DFT results

* ZrNiZn5 (P4/mmm): DFT (r2SCAN) formation energy -0.25 eV/atom